Calculated properties

Q: What does DFT-LDA give for GaB2As2Sb (I-4m2)?
A: The G_Hill is 75.48 GPa, the Hill Young's modulus EH is 182.7 GPa, the C11 is 215.9 GPa, the C12 is 27.93 GPa, the C13 is 66.23 GPa and the C33 is 195.1 GPa.

Q: What does DFT-LDA give for Pb4TeSe3 (Pm-3m)?
A: The mean atomic volume is 29.5 Å³/atom.